B-doped Σ11 (113)[11̄0] symmetric tilt grain boundary in fcc Au, areal solute density 1/0.71 nm⁻² by DFT (PBEsol) (remark: the same calculation in r2SCAN missed its lab check) => segregation energy from an interstitial site in bulk Au (negative if bound) (most stable site) -0.55 eV